[r2SCAN+D3(BJ)-ATM] C18H14O2S2 (P-1, #2) (remark: doubtful): harmonic average of the effective mass of holes over crystal directions = 1.567 m_e
[r2SCAN+rVV10] C2H3P (Cmc2_1, #36): harmonic average of the effective mass of holes over crystal directions = 2.152 m_e
[r2SCAN+D3(BJ)] ordered GaTe0.25Se0.75 (Cm, #8), under uniaxial strain of +2.4% in the [010] direction: harmonic average of the effective mass of holes over crystal directions = 0.290 m_e, strain energy Es = 3.717 meV/atom, axial stress under uniaxial loading (tensile positive) = 1.921 GPa
[HSEsol] MnGeF6 (P-1) (remark: doubtful): harmonic average of the effective mass of holes over crystal directions = 3.011 m_e
[DFT (LDA)] Sc6UO12 (R-3): harmonic average of the effective mass of holes over crystal directions = 2.116 m_e
[mBJ] YScCu2Te4 (P2/m): harmonic average of the effective mass of holes over crystal directions = 0.390 m_e, median optical transition energy = 3.296 eV
[mBEEF] Tl2PbBr4 (C2/m, #12), under uniaxial strain of -1.2% in the [100] direction: harmonic average of the effective mass of holes over crystal directions = 0.583 m_e
[mTASK] CsZnP (P-6m2, #187), under uniaxial strain of -0.8% in the [1-100] direction (remark: doubtful): harmonic average of the effective mass of holes over crystal directions = 0.280 m_e